Computed values

| Crystal | Symmetry | Case | Method | Result |
|---|---|---|---|---|
| BaGe7P12 | R-3 | (10-11) surface, Ba-terminated, with Ge beneath, from the bulk band edges | DFT (r2SCAN) | ionization potential 3.52 eV |
| RbH2I3O9 | P1 | small electron polaron | DFT (r2SCAN) | trapping energy 1.38 eV; level below conduction band 3.58 eV; distortion energy 2.20 eV |
| Ga2NiY | Cmcm | (001) surface, Ga-terminated, with YNi beneath | DFT (r2SCAN) | work function 4.24 eV |
| PtMgLa2O6 | P21/c | F incorporated on the O sublattice (FO), Wyckoff 4e, fractional coordinates (0.34, 0.21, 0.04), defect formation energy minimized over allowed chemical potentials | r²SCAN with HSE06 band edges | formation energy with Fermi level at valence band top (charge +1) -0.29 eV; formation energy with Fermi level at valence band top (charge 0) 1.79 eV; formation energy with Fermi level at valence band top (charge -1) 4.44 eV |
| AlGaAg2Se4 | I-4 | Mg incorporated on the Ga sublattice (MgGa) | r²SCAN+rVV10 with HSE06 band edges | transition level above valence band (0/-1) 0.06 eV; transition level below conduction band (0/-1) 1.82 eV |
| RhV | Cmmm | (100) surface, terminated by a half layer of Rh, with V beneath | DFT (r2SCAN) | surface energy 2.61 J/m² |
| Sr0.3Ca0.7Ni4O8 | R-3m | random solid solution | r²SCAN+U | mixing energy 3.2 meV/atom; interaction parameter 0.197 eV per shared site; net spin moment 0.00 μB/atom; density 4.37 g/cm³; volume above Vegard's law 0.1 % |
| SnRhBa2 | R3m | - | r²SCAN+rVV10 | layer thickness between outermost nuclei 4.13 Å; layer strain when freed 1.3 %; layer spacing in the crystal 8.77 Å; shortest contact between layers 5.18 Å |
| Sc3As2S | P-3m1 | (10-10) surface, terminated by Sc (out of ScAs), with As (out of ScAs) and ScS beneath | DFT (r2SCAN) | surface energy 1.38 J/m² |
| Gd3NbO7 | C2221 | (011) surface, ending in O over O and O, from the bulk band edges | hybrid DFT (HSE06) | ionization potential 7.04 eV |
| AgCr2S4 | Fd-3m | (100) surface, ending in half a plane of Ag over 2 S | DFT (r2SCAN) | mean surface energy 0.67 J/m²; mean tensile surface stress averaged over directions 0.4 N/m |
| 2H-aluminum nitride | - | Ga-H pair (Ga_Al–H_i) | hybrid DFT (HSE06) | metastable transition level above valence band (+1/0) 4.06 eV; metastable transition level below conduction band (+1/0) 1.54 eV; metastable transition level above valence band (0/-1) 2.37 eV; metastable transition level below conduction band (0/-1) 3.23 eV |